Simulation summary

* gaseous TaCl4(NH2), name: amidotetrachlorotantalum: PBE0-D3(BJ)//ωB97X-D3(BJ) (remark: not checked against measurements) ionization energy without geometry relaxation 10.41 eV, adiabatic ionization energy 9.37 eV, vertical electron affinity 1.90 eV, electron affinity (adiabatic) 2.12 eV, VDE of the anion 2.41 eV
* gaseous AlMe2I, name: iododimethylaluminium: B2GP-PLYP-D3(BJ)//ωB97X-D3(BJ) ionization energy without geometry relaxation 9.37 eV, adiabatic ionization energy 9.02 eV
* gaseous AlCl(SH), name: chloro(sulfanyl)aluminium: ωB97M-V//ωB97X-D3(BJ) (remark: not checked against measurements) ionization energy without geometry relaxation 8.25 eV, adiabatic ionization energy 7.37 eV, vertical electron affinity 1.72 eV, electron affinity (adiabatic) 2.22 eV, VDE of the anion 2.59 eV
* gaseous Si(CF3)F2, name: difluoro(trifluoromethyl)silicon: ωB97M-V//ωB97X-D3(BJ) (remark: not checked against measurements) ionization energy without geometry relaxation 10.01 eV, adiabatic ionization energy 8.77 eV, vertical electron affinity 1.97 eV, VDE of the anion 3.46 eV
* gaseous thiophene: r2SCAN-D4//ωB97X-D3(BJ) (remark: this method's mean absolute error is over its lab check's limit) ionization energy without geometry relaxation 8.87 eV
* gaseous WF2Cl, name: chlorodifluorotungsten: r2SCAN-D4//ωB97X-D3(BJ) (remark: not checked against measurements) ionization energy without geometry relaxation 8.65 eV, vertical electron affinity 1.17 eV, electron affinity (adiabatic) 1.19 eV, VDE of the anion 1.29 eV
* gaseous Rh(allyl)(CO)3, name: (allyl)tricarbonylrhodium: r2SCAN-D4//ωB97X-D3(BJ) (remark: not checked against measurements) ionization energy without geometry relaxation 8.08 eV, adiabatic ionization energy 7.59 eV, AEA (anion rearranges) 1.04 eV, anion VDE (rearranged anion structure) 1.77 eV
* gaseous Cr(PF3)3, name: tris(trifluorophosphine)chromium: ωB97M-V//ωB97X-D3(BJ) (remark: not checked against measurements; a ground state's spin is unsure) ionization energy without geometry relaxation 7.02 eV, adiabatic ionization energy 5.81 eV, vertical electron affinity 1.34 eV, electron affinity (adiabatic) 1.73 eV, VDE of the anion 2.11 eV